an O vacancy with added N near the interface of amorphous SiO2 on amorphous InGaZnO4 (model 2), 2.3 Å into the amorphous InGaZnO4 from interface 1 by HISS (remark: one site in one model; a metastable level in HSE06; includes a wider rearrangement of the stack; an unsure charge correction; the same calculation in HSE06 missed its lab check) -> +3/+2 CTL referenced to the VBM of amorphous InGaZnO4 1.56 eV